Formula  Symmetry  Case  Method  Remark  Result
AgCu2Bi  Pmmn  -  r²SCAN  -  wavenumber of the lowest-lying optical phonon at the Brillouin zone centre (negative if imaginary) 34.31 1/cm
PdGaSn  F-43m  lattice parameters set to PdAlSn values  HSE03  -  wavenumber of the lowest-lying optical phonon at the Brillouin zone centre (negative if imaginary) 136.9 1/cm
caesium lead bromide  R-3c  -1.5% biaxial strain parallel to (0001)  DFT-LDA  -  wavenumber of the lowest-lying optical phonon at the Brillouin zone centre (negative if imaginary) -26.02 1/cm
ZnZrO3  Pnma  -  r²SCAN  -  wavenumber of the lowest-lying optical phonon at the Brillouin zone centre (negative if imaginary) -53.96 1/cm; one-third of the trace of the high-frequency dielectric tensor 4.812; isotropically averaged refractive index n(λ → ∞) 2.194
distrontium diphosphate  C2/m  strained +3.38% in shear between [001] and [010]  r²SCAN+D4  -  wavenumber of the lowest-lying optical phonon at the Brillouin zone centre (negative if imaginary) 41.53 1/cm; one-third of the trace of the high-frequency dielectric tensor 2.577; isotropically averaged refractive index n(λ → ∞) 1.605
HfIr2Ga  I4/mmm  -2.4% biaxial strain in the (001) plane  HSE  -  wavenumber of the lowest-lying optical phonon at the Brillouin zone centre (negative if imaginary) 127.3 1/cm
SnGe4C  P3m1  -  HSEsol  -  wavenumber of the lowest-lying optical phonon at the Brillouin zone centre (negative if imaginary) 48.55 1/cm
B5P2AsBi2  C2  P = 5 GPa  r²SCAN  -  wavenumber of the lowest-lying optical phonon at the Brillouin zone centre (negative if imaginary) 123.7 1/cm; one-third of the trace of the high-frequency dielectric tensor 11.71; isotropically averaged refractive index n(λ → ∞) 3.422
wurtzite zinc monoxide  -  strained +1.5% in shear between [1-100] and [11-20]  HSE  -  wavenumber of the lowest-lying optical phonon at the Brillouin zone centre (negative if imaginary) 98.25 1/cm
kagome iron monogermanide  -  -1.2% uniaxial deformation along [1-100]  r²SCAN  -  wavenumber of the lowest-lying optical phonon at the Brillouin zone centre (negative if imaginary) 112.7 1/cm
HfRu3B  Pm-3m  -  MACE-MPA-0 (machine-learned potential)  -  wavenumber of the lowest-lying optical phonon at the Brillouin zone centre (negative if imaginary) 104.7 1/cm
HgCd3STe3  R3m  -  PET-OMAD-S+D3(BJ) (machine-learned potential)  -  wavenumber of the lowest-lying optical phonon at the Brillouin zone centre (negative if imaginary) 15.82 1/cm
dithallium selenide  P-3m1  -  SevenNet-0 (machine-learned potential)  doubtful: it relaxed to a cell whose proportions differ from the given one's by over 8%  wavenumber of the lowest-lying optical phonon at the Brillouin zone centre (negative if imaginary) 39.78 1/cm
Sr2CuO3  Immm  -1% uniaxial strain along [001]  r²SCAN  -  wavenumber of the lowest-lying optical phonon at the Brillouin zone centre (negative if imaginary) 121.8 1/cm
calcium metagermanate perovskite  Pnma  -2.25% biaxial strain parallel to (100)  r²SCAN  -  wavenumber of the lowest-lying optical phonon at the Brillouin zone centre (negative if imaginary) 155.3 1/cm; one-third of the trace of the high-frequency dielectric tensor 4.001; isotropically averaged refractive index n(λ → ∞) 2.000
TiV2MoO6  R3  -1.2% biaxial strain parallel to (11-20)  GGA-PBEsol  -  wavenumber of the lowest-lying optical phonon at the Brillouin zone centre (negative if imaginary) 140.8 1/cm